As measured, SiO2 (amorphous) has an ionisation energy of 9.4 eV. Calculations on the (11-20) surface of β-tridymite SiO2 with r²SCAN yield an ionization energy of 8.7 eV.

Calculations on the (001) surface of tetragonal Li2SrHfO4 [I-42m, No. 121] with r²SCAN yield an ionization energy of 5.2 eV.